Simulation summary

## Cu in Fm-3m, #225, pair of C atoms occupying interstitial sites, supercell of 108 sites, d(C–C) = 4.38 Å, no host neighbors in common, CN(C–Cu) = 6 each
r²SCAN results
remark: not checked against measurements; may not be converged with the k-mesh
binding energy (positive if they attract): 0.014 eV